Simulation summary

1. InNaSe₂(112̄0) slab (space group #166), 5.9 Å film: LDA (remark: doubtful: it includes the strain energy of another functional's geometry) surface formation energy 0.63 J m-2
2. pyrite iron disulfide(001) slab, 5.3 Å film: GGA-PBE (remark: doubtful: it includes the strain energy of another functional's geometry) surface formation energy 1.09 J m-2
3. titanium orthosilicate(001) slab (space group #4), 4.8 Å film: RPBE (remark: doubtful: it includes the strain energy of another functional's geometry) surface formation energy 1.16 J m-2
4. AlInAsSb(112̄0) slab (space group #156), 8.6 Å film: GGA-PBEsol surface formation energy 0.51 J m-2
5. Zn₂SeTe(112̄0) slab (space group #160), 6.2 Å film: GGA-PBEsol surface formation energy 0.36 J m-2
6. NaKI₂(112̄0) slab (space group #166), 9.4 Å film: GGA-PBEsol surface formation energy 0.19 J m-2
7. In2GaP3 (space group I-4m2), (100) surface, 6.1 Å film: WC surface formation energy 0.79 J m-2
8. fcc lithium(001) slab, 4.3 Å film: LDA surface formation energy 0.64 J m-2
9. c-boron phosphide(110) slab, 8.0 Å film: GGA-PBEsol surface formation energy 2.20 J m-2
10. Ag₃Br₂I(110) slab (space group #139), 8.7 Å film: PBE+D3 (remark: doubtful: it includes the strain energy of another functional's geometry) surface formation energy 0.33 J m-2
11. α-cristobalite-like carbon dioxide(001) slab, 12.7 Å film: LDA (remark: doubtful: it includes the strain energy of another functional's geometry) surface formation energy -0.13 J m-2
12. palladium ditelluride(101̄0) slab (space group #164), 17.7 Å film: RPBE (remark: doubtful: it includes the strain energy of another functional's geometry) surface formation energy 0.17 J m-2
13. perovskite BaZrS3 (space group Pnma), (100) surface, 3.5 Å film: PET-OMat-S (machine-learned potential) surface formation energy 0.77 J m-2
14. InGaAlN3 (space group P3m1), (11-20) surface, 9.9 Å film: PET-OMat-S (machine-learned potential) surface formation energy 1.40 J m-2
15. HfZr (space group P-6m2), (11-20) surface, 7.9 Å film: PET-OMat-S (machine-learned potential) surface formation energy 1.75 J m-2
16. CuAl4 (space group C2/m), (001) surface, 17.8 Å film: MACE-MPA-0 (machine-learned potential) surface formation energy 0.77 J m-2
17. tetragonal ZnNi(110) slab, 11.3 Å film: GGA-PBEsol surface formation energy 1.94 J m-2
18. B2 ruthenium aluminide(110) slab, 8.4 Å film: GGA-PBE (remark: doubtful: it includes the strain energy of another functional's geometry) surface formation energy 2.16 J m-2
19. SrBaCl₄(101) slab (space group #123), 16.3 Å film: r²SCAN (remark: doubtful: it includes the strain energy of another functional's geometry) surface formation energy 0.18 J m-2
20. PdIr(101̄1) slab (space group #166), 9.5 Å film: GGA-PBE surface formation energy 1.90 J m-2
21. clinosafflorite (cobalt diarsenide), (010) facet, 5.8 Å film: GGA-PBEsol surface formation energy 1.40 J m-2
22. alumina(112̄0) slab (space group #160), 10.6 Å film: GGA-PBEsol (remark: doubtful: it includes the strain energy of another functional's geometry) surface formation energy 1.64 J m-2; vs experiment: Al2O3 (phase not stated): mean surface energy 0.9 J/m²
23. In₃PAsSb(112̄0) slab (space group #156), 6.5 Å film: PBE+D3(BJ) (remark: doubtful: it includes the strain energy of another functional's geometry) surface formation energy 0.62 J m-2
24. Rb4IrAuC4 (space group P-3m1), (11-20) surface, 11.0 Å film: PET-MAD-S 1.6 (machine-learned potential) surface formation energy 0.32 J m-2